Simulation summary

| formula | symmetry | case | functional | remark | result |
|---|---|---|---|---|---|
| tristrontium silicate | I4/mcm, #140 | - | r²SCAN | - | lattice parameter along the a axis 6.867 Å; lattice constant c 10.81 Å |
| fluorite-type americium dioxide | - | neutral vacant O site, Am-rich case, periodic cell with 24 atoms | r²SCAN | doubtful: it includes the strain energy of another functional's geometry | defect formation enthalpy ΔH<sub>f</sub> -2.32 eV |
| GaAl2P3 | C2221 | (110) surface, 15.5 Å film | LDA | doubtful: it includes the strain energy of another functional's geometry | surface energy γ 1.66 J/m² |
| PtRhGe<sub>2</sub> | Pmn2<sub>1</sub>, #31 | (010) face, film thickness 11.1 Å | HSE | doubtful: it includes the strain energy of another functional's geometry | surface energy γ 2.16 J/m² |
| NiYF<sub>5</sub> | C2/c, #15 | - | r2SCAN-L | not the ground state; doubtful: it includes the strain energy of another functional's geometry | E<sub>f</sub> -3.27 eV per atom |
| PtPdNi2Si3Ge | Pm | - | r²SCAN | - | average distance between Ge and its 6 nearest neighbours 2.516 Å; average distance between Si and its 6 nearest neighbours 2.429 Å |
| Zr4Pd4Cu4Ga2AlIn | I-42m | - | r²SCAN | - | E<sub>f</sub> -0.57 eV per atom |
| LaCoN3 | C2/m | (010) surface, 4.0 Å film | GGA-PBEsol | - | electron affinity 2.64 eV |